cassiterite (SnO2), Al(Sn)–Al(Sn) pair, charge -1, spin 1/2, about Cs symmetry, nucleus: Sn with 6 O at 2.05 to 2.10 Å, 4.69 Å from the atom with the most spin, mean of 2 alike; PBEsol on HSE06 geometries (remark: the isotropic part lacks core polarization); Fermi contact term of the ¹¹⁹Sn hyperfine interaction: 27.8 MHz; anisotropic part (A∥ − a)/2 of the ¹¹⁹Sn hyperfine interaction: -0.53 MHz